First-principles data

r²SCAN on r²SCAN+rVV10 geometries run on clean NiAl(110), surface Ni atom (bonded to 6 Al and 4 Ni, and to C of the adsorbate; level with the adsorbate-free surface's top heavy atom) beside reacted COS (split into CO (on Ni) and S (on Al and Ni)), at a coverage of 1.08/nm² (remark: other products may be lower) finished: Bader charge of Ni (ground state) = -1.22 e, Bader charge of Ni (with the core hole, counting its charge) = -0.55 e
r²SCAN on r²SCAN+rVV10 geometries run on bare NiSi(010), in the setting Pnma, whose b is the shortest axis, surface Ni atom (bonded to 4 Si, and to Br of the adsorbate; 0.2 Å above the adsorbate-free surface's top heavy atom) beside intact adsorbed SiBr4, coverage 0.89 per nm² (remark: the thin slab distorts; the surface is metastable, as it has a lower form; at best metastable, as a reacted form is lower) finished: Bader charge of Ni (ground state) = -0.41 e, Bader charge of Ni (with the core hole, counting its charge) = -0.01 e